First-principles data

harmonic transition-state theory on optB88-vdW//rev-vdW-DF2 gives scission of surface-bound Ru(CO)₂ into surface-bound Ru(CO) and CO on Ru(0001) (remark: the same calculation in rev-vdW-DF2 missed its lab check on barriers; a ligand is bound by another atom than usual) a log10(k_f/s⁻¹) at 200 °C of 9.9, a log10(k_f/s⁻¹) at 300 °C of 10.6 and a log10(k_f/s⁻¹) at 400 °C of 11.1.
harmonic transition-state theory on r2SCAN+rVV10//rev-vdW-DF2 gives the reaction MoI4* → MoI3* + I* on Mo(110) precovered with 3.6 C2H5 per nm² (1.12 nm² cell) (remark: the same calculation in rev-vdW-DF2 missed its lab check on clean surfaces' barriers; an adsorbed state may be short-lived; it may split as it lands; the barrier may be too high, as the path starts above the reactants' lowest state; the saddle has no imaginary mode on a rigid slab; the layer rearranges into a higher form than its reference, and a lower one may exist; may be too fast, as any rise to the separated fragments isn't counted) a log10(k_f/s⁻¹) at 200 °C of 8.4, a log10(k_f/s⁻¹) at 300 °C of 9.1 and a log10(k_f/s⁻¹) at 400 °C of 9.7.
harmonic transition-state theory on r2SCAN+rVV10//rev-vdW-DF2 gives CHOH* dissociation into CH* and OH* on Ir(111) with 5.8 preadsorbed CH₃C per nm² (A = 1.03 nm²) (remark: the same calculation in rev-vdW-DF2 missed its lab check on clean surfaces' barriers) a log10(k_f/s⁻¹) at 200 °C of 7.5, a log10(k_f/s⁻¹) at 300 °C of 8.5, a log10(k_f/s⁻¹) at 400 °C of 9.2 and a log10 of the backward rate constant in site⁻¹ s⁻¹ at 300 °C and unit coverages of 4.8.
harmonic transition-state theory on rev-vdW-DF2 gives cyclo[C(CHCHO)CHCHCHCH]* → cyclo[C(CHCH)CHCHCHCH]* + O* on Rh(100) (remark: this method missed its lab check on barriers) a log10(k_f/s⁻¹) at 200 °C of -0.6, a log10(k_f/s⁻¹) at 300 °C of 1.7, a log10(k_f/s⁻¹) at 400 °C of 3.4, a log10 of the backward rate constant in site⁻¹ s⁻¹ at 300 °C and unit coverages of 0.9 and a log10 of the fraction of gas-phase collisions with the surface that lead to reaction at 300 °C of 0.0.